At the r2SCAN+rVV10 level, monoclinic CsThSe2F in P2_1/m, No. 11 shows a formation energy from the elements of -2.52 eV/atom.

At the r2SCAN meta-GGA level, SrAg10Al2 in Fmmm shows a formation energy from the elements of -0.12 eV/atom.